Simulation summary

Y2TaNbO8 in P2 (at a pressure of 8 GPa) was studied in GLLB-SC, where its hole mass (harmonic mean over directions) equals 2.083 m_e.
Sr2GaAl2Ge in Pmm2 was studied in DFT (PBEsol), where its volume equals 26 Å³ per atom.
Within PBE+D3(BJ), MoSSe in P-6m2 is found to have a volume of 18 Å³ per atom.
PtNiAl3 in P3m1 (at a pressure of 4 GPa) was studied in r2SCAN meta-GGA, where its calculated band gap equals 0.0 eV.
RbSrLaTeO6 in F-43m (at a pressure of 4.5 GPa) was studied in DFT (PBE) (remark: doubtful), where its hole mass (harmonic mean over directions) equals 1.918 m_e.
Within SevenNet-l3i5 (machine-learned potential), Cd2SiO4 in Pbam is found to have a formation energy of -1.6 eV per atom.
GeMoN2F4 in Amm2 was studied in PET-MAD-S 1.6+D3(BJ) (machine-learned potential), where its volume equals 15 Å³ per atom.
Within DFT (PBE), Lu3Cr13B2 in P6/mmm is found to have a formation energy of 0.1 eV per atom.
Measurements on AgI (F-43m) find a static permittivity of 7 (zinc blende). Within DFT (PBEsol), zincblende AgI (zinc-blende starting geometry) (remark: doubtful) is found to have a static dielectric constant of 7.
In the lab, TiO2 (anatase, I41/amd) shows a smallest direct gap of 3.5 eV. Within DFT (PBE), baddeleyite-type TiO2 in P21/c is found to have a calculated smallest direct gap of 2.293 eV.
Within DFT (PBE), half-Heusler LuNiBi (under biaxial strain of -1% in the (001) plane) is found to have a lowest optical phonon at the zone centre (negative if imaginary) of 121.4 cm⁻¹.
ordered Hf0.5Zr0.5Mo2 in F-43m (at a pressure of 5 GPa) was studied in DFT (PBEsol), where its lattice constant a equals 7.456 Å, its density equals 10.47 g/cm³, its mean distance to the nearest neighbour equals 2.788 Å, its shortest distance from Zr to its first shell of neighbours equals 3.091 Å, its longest distance from Zr to its first shell of neighbours equals 3.228 Å and its change in volume equals -2.286 %.
Within DFT (PBEsol), NbWO4 in Cmmm is found to have a lattice constant a of 6.982 Å, a lattice constant b of 7.042 Å, a lattice constant c of 2.765 Å, a density of 8.323 g/cm³, a mean distance to the nearest neighbour of 1.992 Å and a shortest distance from W to its first shell of neighbours of 1.957 Å.
Within PET-MAD-S 1.6 (machine-learned potential), SbTiNbO6 in P-1 (under biaxial strain of +0.5% in the (001) plane) is found to have an energy relative to the unstrained cell of 0.368 meV/atom and a mean in-plane stress, positive in tension of 0.972 GPa.
Within rev-vdW-DF2, ScBN2 in Cmm2 is found to have a formation energy of -0.7 eV per atom.
GaNbCGe in P3m1 (at a pressure of 1.5 GPa) was studied in DFT (PBEsol), where its volume equals 16 Å³ per atom.